Within MACE-MPA-0 (machine-learned potential), La2CrMoO8 [C2] (remark: doubtful: the cell and its end members may not have kept one structure) is found to have an enthalpy of mixing ΔH_mix from the C2/c end members LaMoO4 and LaCrO4 of -25.97 meV atom⁻¹.